Calculated properties

At the GGA-PBEsol level, a Nb$_{\mathrm{Sn}}$ center in rock-salt tin telluride (on 1 of 16 sublattice sites) shows a net spin magnetization integrated over the cell of 3 μ_B and a maximum site-projected spin moment of 1.894 μ_B.
At the vdW-DF-cx level, a P$_{\mathrm{S}}$ center (site 2 of 4) in Mg$_{2}$Cd$_{3}$S$_{4}$Se (Imm2, orthorhombic) (on 1 of 20 sublattice sites) shows a net spin magnetization integrated over the cell of 1 μ_B and a maximum site-projected spin moment of 0.456 μ_B.
According to r²SCAN, a Se$_{\mathrm{Cl}}$ center in Ba$_{2}$H$_{2}$O$_{2}$ClI (P3m1, trigonal) (on 1 of 4 sublattice sites) has a net spin magnetization integrated over the cell of 0.990 μ_B and a maximum site-projected spin moment of 0.466 μ_B.
At the GGA-PBEsol level, a Pd$_{\mathrm{Ag}}$ center in silver zinc tin sulfide (Ag$_{2}$ZnSnS$_{4}$) (I$\bar{4}$2m, tetragonal) (on 1 of 8 sublattice sites) (remark: doubtful) shows a net spin magnetization integrated over the cell of 0.258 μ_B and a maximum site-projected spin moment of 0.093 μ_B.
According to EV93, a Zn$_{\mathrm{Sc}}^{×}$ center (5-fold site) in Sc$_{2}$Zn$_{2}$O$_{5}$ (R3m, rhombohedral) (supercell size: 36 atoms) (remark: doubtful: the moment doesn't fit the electron count, so bands are partly filled on this k-mesh) has a net spin magnetization integrated over the cell of 0.878 μ_B and a maximum site-projected spin moment of 0.154 μ_B.
At the DD-RSH-CAM level, a Fe$_{\mathrm{Mo}}$ center (next to 3 S and 3 Se) in MoSSe (P3m1, trigonal) (on 1 of 12 sublattice sites) shows a net spin magnetization integrated over the cell of 2 μ_B and a maximum site-projected spin moment of 3.691 μ_B.
According to GGA-PBEsol, a Cu$_{\mathrm{i}}^{×}$ center in RbIrPoO$_{6}$ (P312, trigonal) (supercell size: 27 atoms) has a net spin magnetization integrated over the cell of 5 μ_B and a maximum site-projected spin moment of 0.722 μ_B.
At the GGA-PBEsol level, a V$_{\mathrm{Ni}}^{×}$ center in AgNi$_{2}$GaF$_{8}$ (Cmmm, orthorhombic) (supercell size: 24 atoms) (remark: doubtful: two programs disagree under PBEsol) shows a net spin magnetization integrated over the cell of 6.003 μ_B.